orthorhombic ThTa$_{2}$O$_{7}$ (Imma) was studied in hybrid DFT (HSE06), where its calculated band gap equals 3.94 eV.